First-principles data

According to rev-vdW-DF2, SiI₃* ⟶ SiI₂* + I* at the Si-terminated (011) facet of IrSi (lattice constants b < a < c) (remark: this method missed its lab check; the saddle has no imaginary mode on a rigid slab) has an activation energy from the adsorbed reactant of 0.00 eV.

According to HSE06 on r2SCAN geometries, a Ga atom (with a share of the trapped electrons; neighbours O at 1.83, 1.86 and 1.89 Å; nearest metal In at 2.63 Å; 3.99 Å from the defect) at interstitial H (charge -1; as a hydroxyl; nearest metals Ga at 2.2 Å, Ga at 2.3 Å, Ga at 2.6 Å, Zn at 2.7 Å and Ga at 2.8 Å) in melt-quenched amorphous InGaZnO₄ (quench rate 270 K/ps) (remark: such values missed their lab check; a learned potential made the glass; metals trap two of the electrons, and in HSE06 such forms are almost never as stable as charge +1; includes a lasting rearrangement of the glass; the sign means little, as η is near 1) has a ⁷¹Ga quadrupolar coupling constant C_Q of 9.4 MHz and a η (EFG) of 0.98.